With VASP (PBE+U), we obtain for Pd(100)|MgO|MgO|NiO at +1.5% strain a work function of 4.05 eV, an ordering energy of 62.2 meV, a film's stress of -11.7 N/m and a work of separation of 0.781 J/m².